First-principles data

[r2SCAN+rVV10] TiI4 on an otherwise clean Co(0001) surface, coverage 1.19 per nm², intact (remark: partly dissociated, with a bond stretched by over 18%): shortest bond from adsorbate I to surface Co = 2.63 Å, shortest bond from adsorbate Ti to surface Co = 2.20 Å, largest change in I-Ti bond length on adsorption = 0.481 Å
[r2SCAN ΔSCF] zinc-blende AlAs (F-43m), Ge on Al's site, charge +1, atom: As with 1 Ge at 2.46 Å and 3 Al at 2.49 Å, 2.5 Å from the defect (remark: such values missed their lab check): core-level As 3d binding-energy shift (relative to the perfect crystal) = 0.72 eV, initial-state part of the As 3d shift (relative to the perfect crystal) = 0.85 eV, final-state (screening) part of the As 3d shift (relative to the perfect crystal) = -0.13 eV
[ωB97M-V//ωB97X-D3(BJ)] gaseous SiMe3(dmp), name: (3-dimethylaminopropyl)trimethylsilane (remark: not checked against measurements): vertical ionization energy = 8.19 eV, adiabatic ionization energy (the cation is rearranged) = 7.25 eV
[ωB97M-V/C-PCM//B3LYP-D4] aqueous cleavage of the Sn-O bond of Sn(OH)3-OSn(OH)2CH3 (a cluster model of a tin-oxo resist) by HF with H3O⁺, 3 further explicit waters, etchant at 1 mol/L, its parts already together, a path on which the metal first binds the new group (remark: this method missed its lab check; the change with temperature is unreliable; the metal has fewer neighbors than in many solids, so may react far more easily than its film; the metal may hold too few waters; ωB97M-V's barriers on metals are below measured ones; forms with a further bridge, which can be much lower, were left out): log10 of the Eyring rate per bond in s⁻¹ (80 °C, 1 mol/L of preassociated etchant) = 7.3
[r2SCAN+rVV10] α-quartz SiO2(0001) with 9.7 Q2 silanols (OH groups) per nm², etch step (*O)2Si(OH)2 + HI(g) → (*O)2SiI(OH) + H2O(g) (HI replacing OH), 1.44 nm² cell (remark: the saddle covers only a later part of the step): zero-point correction to the activation barrier (from the adsorbed state) = 0.13 eV, zero-point correction to the transition-state energy (relative to the separated reactants) = 0.16 eV
[HSE06 on r2SCAN geometries] a-InGaZnO4 cooled at a rate of 270 × 10¹² K/s, O atom (neighbours Ga at 1.84 Å (which has 4 O), Ga at 2.10 Å (4 O), In at 2.10 Å (5 O); 2.43 Å from the defect) at an O vacancy (charge +1; the missing O was bonded to 2 In and 1 Ga; nearest metals Ga at 2.0 Å, In at 2.3 Å, In at 2.6 Å, Zn at 2.8 Å and In at 3.1 Å) (remark: a learned potential made the glass; this form is never the stable one in HSE06): net s spin on the atom (in its PAW sphere) = 0.009 electrons, net p spin on the atom (in its PAW sphere) = 0.032 electrons
[r2SCAN-D4//rev-vdW-DF2] solid Ga(py)I3, molecular crystal, space group P-1, 2 formula units per primitive cell (remark: the same calculation in rev-vdW-DF2 missed its lab check on differences between like compounds; melting and decomposition are ignored; this method overstates metal-organics' vapor pressures, on average over tenfold; a very soft mode may overstate the entropy and pressure): log10 of the vapor pressure in Pa (25 °C) = -2.5, log10 of the vapor pressure in Pa (125 °C) = 2.1, log10 of the vapor pressure in Pa (175 °C) = 3.6, log10 of the vapor pressure in Pa (225 °C) = 4.7, sublimation temperature at a vapor pressure of 1 Torr = 400 K
[r2SCAN+rVV10] wurtzite GaN with B on 12.5% of the cation sites, stress-free, one quasi-random Ga42B6N48 cell: mean Bader charge of Ga = 1.66 e, mean Bader charge of B = 2.19 e, mean Bader charge of N = -1.73 e
[ωB97M-V/C-PCM//B3LYP-D4 with no outer waters] formation of [Mn(H3SiO4)(H2O)5]⁺ from [Mn(H2O)6]²⁺ and H3SiO4⁻ with release of H2O in aqueous solution, ligand, in any protonation state: silicate (remark: the same calculation in ωB97M-V/SMD missed its lab check): log10 of the binding constant at 25 °C = 15.6
[hybrid DFT (HSE06)] an O vacancy with added 2 H near the interface of monoclinic HfO2(001) on amorphous SiO2, 0.5 Å into the monoclinic HfO2 from interface 2 (remark: one site in one model; a metastable level; includes a wider rearrangement of the stack; this method missed its lab check): transition level above valence band of monoclinic HfO2 (+1/0) = 1.72 eV
[DFT (r2SCAN)] the Σ27 (115)[1-10] symmetric tilt grain boundary in rock-salt TaC (remark: not checked against measurements): work of separation to the crystal's plain, relaxed faces = 2.89 J/m², work of cleaving the perfect crystal on the boundary's planes = 4.98 J/m²
[r2SCAN ΔSCF on r2SCAN+rVV10 geometries] bare (100)-oriented silicon surface with asymmetric dimers in a primitive (2×2) pattern, O atom (bonded to C, and to Si of the surface; O-C 1.31 Å, O-surface Si 1.83 Å) of intact adsorbed Mo(CO)6, coverage 0.85 per nm² (remark: not checked against measurements; at best metastable, as a reacted form is lower): initial-state part of the O 1s shift (relative to O bonded to C in gaseous hexacarbonylmolybdenum) = -0.27 eV
[RPBE on rescaled rev-vdW-DF2 geometries] Mg-doped Ir(111) (one substitutional dopant, site 4.4 Å below the surface) (remark: the same calculation in rev-vdW-DF2 missed its lab check on pure metals): substitution energy (Mg taken from solid Mg, Ir returned to solid Ir) = -0.47 eV
[scalar-relativistic r2SCAN] isolated He⁰–V⁰ atom pair, lowest electronic state found, spin-unrestricted: expectation value of S² (2 Å apart) = 8.75, expectation value of S² (2.2 Å apart) = 8.75, expectation value of S² (2.4 Å apart) = 8.75
[DFT (r2SCAN)] C11b MoSi2(110) with a flat, clean surface, primitive surface cell (remark: not checked against measurements): fraction of electrons reflected into another band = 0.00
[transition-state theory on optB88-vdW//r2SCAN+rVV10] clean W(110), reaction [C5H7O2]* + Mo(MeCp)(CO)2(NO) → [C5H7O2]Mo(MeCp)(CO)(NO)* + CO (Mo(MeCp)(CO)2(NO) = dicarbonyl(methylcyclopentadienyl)(nitrosyl)molybdenum) at a full inhibitor layer of acetylacetone (enol) (bound by Hacac → C5H7O2* + ½ H2; 2.7 per nm²), 1.48 nm² cell, gas at 10 Pa (remark: not checked against measurements; a spectator ligand has slipped on or left its metal; an unconfirmed saddle; the separated products may be too high; with estimated vibrations): log10 of the net rate per site in s⁻¹, ignoring competing reactions (150 °C) = -27.3, log10 of the net rate per site in s⁻¹, ignoring competing reactions (250 °C) = -23.1, log10 of the net rate per site in s⁻¹, ignoring competing reactions (350 °C) = -20.2